Simulation summary

When a (110) film of InAs (about 9 Å thick, with P for the outermost As) is calculated with PBE, the ionization energy is 5.0 eV.

When the (10-10) surface plane of 2H-ZnSe (6.9 Å thin film) is calculated with PBEsol, the ionization energy is 5.7 eV. Experimentally, ZnSe (F-43m) has an ionisation energy of 6.76 eV.